Task: estimate the r²SCAN on r²SCAN+rVV10 geometries result for a C atom (in C4H14N3Sn; bonded to 3 H and N; one of 4 alike) of the adsorbed product of the step O-Sn(NMe2)3* + NH3 → O-Sn(NH2)(NMe2)2* + HNMe2 (earlier: Sn(NMe2)4 binds at O-H and loses NMe2 as HNMe2) on α-cristobalite SiO₂ (101) with silanol number αOH = 4.9 nm⁻² (single silanols) (adsorption density 0.61 nm⁻²) (remark: the product may have lower forms).
Answer: ground-state QTAIM charge of C 0.31 e, C Bader charge (core-hole state, incl. hole charge) -0.76 e, extra electrons in the adsorbate's Bader volumes with the core hole relative to the ground state (overestimate of charge transfer) 0.07 and range of initial-state C 1s core-level shifts among like atoms (max − min) 0.24 eV